Calculated properties

At the MACE-MPA-0 (machine-learned potential) level, AuCuSn<sub>2</sub> in P-3m1, #164 shows a bulk modulus of 73 GPa.

According to PET-OMAD-S (machine-learned potential), Al<sub>2</sub>NiRh in P4/mmm, #123 has a bulk modulus of 173 GPa.

According to PBEsol, chalcopyrite lithium gallium telluride in I-42d, #122 has a bulk modulus of 29 GPa.

At the PBEsol level, O3-NaCoO2 in R-3m shows a bulk modulus of 154 GPa.